Calculated properties

| Crystal | Space group | Functional | Result |
|---|---|---|---|
| SnLa2Ge | P21/m, #11 | r2SCAN | plasma frequency 2.80 eV; rms Fermi velocity 3.52 ×10⁵ m/s; resistivity times mean free path 23.3 ×10⁻¹⁶ Ω m²; lowest plasma frequency 1.34 eV; highest plasma frequency 4.03 eV; resistivity times mean free path along best axis 11.1 ×10⁻¹⁶ Ω m² |
| CuBaAs2 | Fmm2, #42 | r2SCAN | reflectance (450 nm) 33 %; reflectance (550 nm) 33 %; reflectance (633 nm) 38 %; reflectance (650 nm) 38 % |
| La3Ni2 | C2/m | r2SCAN | electrons per atom (filled shells, La 5d) 2.3; band centre from the Fermi level (filled shells, La 5d) -1.63 eV; electrons per atom (filled shells, La 4f) 0.2; band centre from the Fermi level (filled shells, La 4f) -1.44 eV; electrons per atom (filled shells, Ni 3d) 8.8; band centre from the Fermi level (filled shells, Ni 3d) -1.93 eV |
| Zr3As2 | Pnma, #62 | r2SCAN | electrons per atom (filled shells, Zr 4d) 3.1; band centre from the Fermi level (filled shells, Zr 4d) -2.30 eV; electrons per atom (filled shells, As 4s) 1.5; band centre from the Fermi level (filled shells, As 4s) -11.79 eV; electrons per atom (filled shells, As 4p) 3.7; band centre from the Fermi level (filled shells, As 4p) -3.90 eV |
| AlRuCoV | F-43m, #216 | r2SCAN | elastic constant (C11) 312 GPa; elastic constant (C12) 173 GPa; elastic constant (C44) 134 GPa |
| OsEu2H6 | Fm-3m, #225 | r2SCAN | mean Bader charge (Eu) 1.45 e; mean Bader charge (Os) 0.00 e; mean Bader charge (H) -0.48 e |
| Bi2PbK2O6 | C2/m, #12 | r2SCAN | nearest neighbours (Pb–O) 2.07 Å; nearest neighbours (Bi–O) 2.22 Å; nearest neighbours (K–O) 2.70 Å |
| Ti3CN2 | Immm, #71 | r2SCAN | bulk modulus 286 GPa |
| BaCaVO9P2 | P21/c, #14 | r2SCAN+U | gap slope with pressure -2.2 meV/GPa; computed gap slope with log volume 0.19 eV; computed least direct gap slope with log volume 0.14 eV; log moment slope with log volume 0.24; hydrostatic bulk modulus 84.7 GPa |
| Ir7Hf3Si4 | C2/m, #12 | r2SCAN | states at the Fermi level per eV per atom of its element (Hf 5d) 0.48; states at the Fermi level per eV per atom of its element (Ir 5d) 0.35; states at the Fermi level per eV per atom of its element (Si 3p) 0.17 |
| SnGaPd2Sr | P4/nmm, #129 | r2SCAN | unscreened plasma energy of free electrons 4.88 eV; least unscreened plasma energy over polarisations 4.09 eV; lowest plasmon 11.55 eV; plasmonic quality −ε1/ε2 at 633 nm 0.95; sunlight absorbed by an opaque piece 31 %; daylight through a 10 nm film 42 % |
| AlTa6Si | Pm-3, #200 | r2SCAN | bulk modulus 195 GPa |